Computed values

F⁻ binding to [ZnF(H$_2$O)$_5$]⁺ in water (giving [ZnF$_2$(H$_2$O)$_4$] + H$_2$O) by LC-ωPBE-D3(BJ)/SMD//B3LYP-D4 with no outer waters (remark: the same calculation in ωB97M-V/SMD missed its lab check; the method's mean absolute error on like measurements is 8.8 log units) -> decadic logarithm of the complexation constant at 25 °C 10.6
shorted metal-ferroelectric-metal structure of Pca2_1 Hf$_{0.5}$Zr$_{0.5}$O$_2$(001) with W(110) as top and bottom electrodes, 8 cation planes thick, ordered alloy, bcc W strained to fit the film, abrupt single-domain model, polarization counted from cubic fluorite, with 1/6 O added for each outermost cation at its top interface, at the bottom electrode by TASK on r2SCAN+rVV10 geometries (remark: the same calculation in r2SCAN+rVV10 missed its lab check; includes any change in the interface's bonding) -> switching-induced shift of the electron injection barrier (P away from minus toward the electrode) -0.32 eV
gas-phase oxidative addition of CH$_3$OH to Ir(acac)(CO)$_2$ to give IrH(CH$_3$O)(acac)(CO)$_2$, acac: acetylacetonate by PBE0-D3(BJ)//ωB97X-D3(BJ) (remark: the same calculation in ωB97M-V missed its lab check on transition metals' reaction enthalpies) -> ΔH of reaction at 298 K 40.8 kJ/mol
β-Si$_3$N$_4$ (0001) facet functionalized with NH$_2$ at 6.0/nm² and NH at 6.0/nm², surface N atom (bonded to 2 H and Si, and to Br of the adsorbate; donating an H bond to N; level with the adsorbate-free surface's top heavy atom) beside intact adsorbed Br2, surface coverage 0.67 nm⁻² by PBEsol ΔSCF on r2SCAN+rVV10 geometries (remark: its lab check passed, but had no case like this) -> binding energy E$_b$ of the nitrogen 1s level with respect to the vacuum level of the surface without adsorbates (calibrated to one measured line) 402.79 eV, N 1s CLS relative to the substrate component 2.23 eV
AlH(CH3)2I* + TiI3* -> Ti(CH3)I3* + AlH(CH3)I* on γ-TiAl(110) with Al termination by optB88-vdW//rev-vdW-DF2 (remark: the same calculation in rev-vdW-DF2 missed its lab check; an adsorbate has partly split; only an estimate, as no saddle converged) -> activation energy relative to the separately adsorbed reactants 0.19 eV
gaseous InH2(SMe)⁻, doublet, anion of: dihydrido(methanethiolato)indium by ωB97X-D3(BJ) -> center-to-ligand In-H separation 1.779 angstrom, indium–sulfur distance 2.501 angstrom, ∠H–In–H 114 degrees, smallest H–In–S bond angle 104 degrees, maximum H–In–S valence angle 106 degrees
alpha-AlF$_3$ (01$\bar{1}$2) slab with one surplus AlF$_3$ formula unit on the surface, ligand transfer F* + AlH(CH3)2 → H* + AlF(CH3)2, which hands H to the added Al atom (originally bonded to 5 F), A = 1.92 nm² per surface cell by r2SCAN+rVV10 (remark: this method missed its lab check on barriers; a lower path may exist; no saddle was found; the barrier may be largely the molecule's release from another site) -> E(TS) − E(adsorbed state) 2.30 eV
Cl transfer from adsorbed cyclo[CH(SiCl$_3$)CHCHCHCH] to the Si-terminated RhSi(011) surface (MnP type, indexed with b < a < c) to form adsorbed cyclo[CH(SiCl$_2$)CHCHCHCH] by harmonic transition-state theory on optB88-vdW//rev-vdW-DF2 (remark: the same calculation in rev-vdW-DF2 missed its lab check on barriers) -> decadic logarithm of the forward rate coefficient in s⁻¹ at 200 °C 1.1, decadic logarithm of the forward rate coefficient in s⁻¹ at 300 °C 3.3, decadic logarithm of the forward rate coefficient in s⁻¹ at 400 °C 4.8, log10(k$_{rev}$/s⁻¹) at 300 °C, per site at unit coverages -10.2, reactive sticking coefficient at 300 °C (log10) -1.1
pristine Co(0001), reacted Si2H6 (split into H4Si2 (on Co) and 2 × H (on Co)), surface coverage 1.19 nm⁻² by r2SCAN on r2SCAN+rVV10 geometries (remark: other products may be lower) -> work function of the adsorbate-covered surface 4.56 eV
amorphous In-Ga-Zn oxide (In:Ga:Zn = 5:1:6), In atom (neighbours O at 2.11, 2.12, 2.14 and 2.19 Å; nearest metal Zn at 3.08 Å; 1.71 Å from the defect) with the most spin in its sphere at an O vacancy (charge +1; the missing O was bonded to 4 In; nearest metals In at 1.7 Å, In at 2.2 Å, In at 2.3 Å, In at 2.4 Å and Zn at 3.7 Å) by DFT-r2SCAN (remark: not checked against measurements; a learned potential made the glass; it may ionize in a larger cell; this method's Ga and In couplings were 30 to 70% too small in two measured radicals; the isotropic part lacks core polarization; this form is never the stable one in HSE06) -> a$_{iso}$(¹¹⁵In) 2165 MHz, smallest-magnitude principal value of the ¹¹⁵In hyperfine tensor 2123 MHz, ¹¹⁵In A-tensor principal value (middle by absolute value) 2127 MHz, ¹¹⁵In HFCC (largest-magnitude principal component) 2245 MHz
zinc-blende indium monophosphide (F$\bar{4}$3m, cubic), Ti at the In position (Ti$_{In}$), lowest-energy configuration for each charge state by DFT-HSE06 -> formation enthalpy change ΔH$_f$ of the defect (q = +1, E$_F$ = E$_{VBM}$) at -1.5% hydrostatic volumetric strain -43 meV, formation enthalpy change ΔH$_f$ of the defect (q = +1, E$_F$ = E$_{VBM}$) at +1.5% hydrostatic volumetric strain 42 meV, strain-induced change in formation energy of the defect in charge state +1 with the Fermi level at the valence band maximum, most favourable orientation, (001) biaxial strain of -2% 7 meV, strain-induced change in formation energy of the defect in charge state +1 with the Fermi level at the valence band maximum, most favourable orientation, (001) biaxial strain of +2% 168 meV, E$_{form}$(ε = -1%) − E$_{form}$(ε = 0), uniaxial σ ∥ [110], q = +1, E$_F$ = E$_V$, lowest-energy orientation 36 meV, E$_{form}$(ε = +1%) − E$_{form}$(ε = 0), uniaxial σ ∥ [110], q = +1, E$_F$ = E$_V$, lowest-energy orientation 43 meV
non-crystalline Al$_2$O$_3$ with 7.2 surface OH groups per square nanometer, reaction Mo(CO)6 → Mo(CO)5* + CO at a full inhibitor layer of butanoic acid (bound by nPrCOOH + OH* → C4H7O2* + H2O; 4.5 per nm²), slab cell with a surface area of 1.11 nm² by r2SCAN+rVV10 (remark: not checked against measurements; a surface atom is drawn up, over an unknown barrier; from a constrained structure, not a true saddle; one patch of a glass that a learned potential made; the slab has a lower form) -> ΔE‡ relative to the separated reactants 4.42 eV, surface reaction barrier starting from the adsorbed state 4.93 eV
amorphous indium gallium zinc oxide with an atomic ratio of In:Ga:Zn = 3:1:2, O atom (bonded to 1 In and 2 Ga; to 1 In and 3 Ga without the defect; 2.18 Å from the defect) at an O vacancy holding two H (charge 0; as two H on metals; the missing O was bonded to 2 In and 1 Ga; nearest metals In at 1.8 Å, Ga at 2.1 Å, In at 2.4 Å, Ga at 3.1 Å and Zn at 3.4 Å) by LAK on r2SCAN geometries (remark: such values missed their lab check; a learned potential made the glass; includes a lasting rearrangement of the glass) -> ¹⁷O quadrupole coupling C_Q (eQV_zz/h) 2.62 MHz
gas-phase reaction CH2CHCHCHCCH → CH2CHCHCCCH + H by ωB97M-V//PBE0-D3(BJ) (remark: not checked against measurements) -> molar reaction enthalpy at 298 K 425.0 kJ/mol
amorphous WO$_3$ with 4.1 OH/nm² (model of the native oxide on W), reaction Ru(EtCp)2 → Ru(EtCp)* + EtCp* (Ru(EtCp)2 = bis(ethylcyclopentadienyl)ruthenium), supercell area 1.46 nm², p$_{gas}$ = 10 Pa by transition-state theory on rev-vdW-DF2//r2SCAN+rVV10 (remark: this method missed its lab check on sticking probabilities; a higher saddle may lie on the way; one patch of a glass that a learned potential made; the saddle covers only part of the step; with estimated vibrations) -> lg(k/s⁻¹) for the reaction starting from the adsorbed state, 250 °C -12.7
initially unpassivated NiAl(110) with sulfur adsorbed to an areal density of 4.3 atoms/nm², A = 0.92 nm² per surface cell by RPBE//r2SCAN+rVV10 (remark: r2SCAN+rVV10 missed its lab check on level shifts) -> work function 4.89 eV, Φ(modified) − Φ(unmodified) 0.27 eV